Q: What does r2SCAN ΔSCF on r2SCAN+rVV10 geometries give for a surface Hf atom (bonded to 4 O, and to N of the adsorbate; 0.7 Å below the adsorbate-free surface's top heavy atom) beside intact adsorbed SiMe2(NMe2)2 on bare monoclinic HfO2(001) (coverage 0.95 per nm²) (remark: its lab check passed, but had no case like this; the surface is metastable, as it has a lower form; its calibration, in a metal, may not carry over; a bond of the surface opens; less sure for a transition metal in a compound)?
A: The Hf 4f7/2 binding energy (referenced to the vacuum level of the adsorbate-free surface, calibrated to one measured line) is 22.25 eV.